Computed values

When ZrO2 (Pca21) (-3% biaxial strain in the (001) plane, other dimensions held) is calculated with GGA-PBEsol, the effective mass of electrons is 1.04 m₀.